Simulation summary

RPBE run on atomic F adsorbed on TiN(111), with a full layer of F in the places of the next N, coverage 1.08 per nm² (remark: an idealized termination; a bond of the surface opens) finished: shortest interfacial F-Ti bond, adsorbate F to substrate Ti = 2.03 angstrom